a-InGaZnO4 (cooling rate 270 K/ps), In atom (bonded to 4 O; 2.84 Å from the defect) at an O vacancy holding two H (charge +2; as one H on metal and a hydroxyl; the missing O was bonded to 2 Ga and 1 Zn; nearest metals Ga at 1.8 Å, Zn at 1.9 Å, Ga at 2.4 Å, In at 2.8 Å and Zn at 3.6 Å) by r2SCAN (remark: not checked against measurements; a learned potential made the glass; includes a lasting rearrangement of the glass; without the cell's charged background, about 0.2 eV higher per unit of positive charge; with the core hole its sign may differ) → initial-state In 1s core-level shift (CLS) from the mean In binding energy in the defect-free film 0.43 eV, initial-state chemical shift of the In 1s XPS binding energy from the same atom's defect-free value 0.04 eV